{"compound": "methylated amorphous SiO2 with 2.8 × 10¹⁴ Si-CH3/cm² and 1.4 × 10¹⁴ OH/cm² (SiOCH model)", "system": "reaction OH* + iPrOH → OiPr* + H2O (iPrOH = isopropanol), 1.45 nm² of surface per supercell", "method": "ωB97M-V//r²SCAN+rVV10", "remark": "r2SCAN+rVV10 missed its lab check on barriers; one patch of a glass that a learned potential made; the slab may have a lower form", "Ea from the adsorbed state [eV]": 1.40, "saddle-point energy relative to the isolated reactants [eV]": 0.55}